When triclinic C26H32N10NiS2 (P-1, triclinic) is calculated with r2SCAN+rVV10, the mean Bader basin volume (Ni) is 8.8 Å³, the mean Bader basin volume (C) is 10.8 Å³, the mean Bader basin volume (N) is 12.8 Å³, the mean Bader basin volume (H) is 6.5 Å³ and the mean Bader basin volume (S) is 34.3 Å³.
We ran r2SCAN meta-GGA on TiCoGe (P-62m) and found that its mean Bader basin volume (Ti) is 9.9 Å³, its mean Bader basin volume (Co) is 14.3 Å³ and its mean Bader basin volume (Ge) is 16.3 Å³.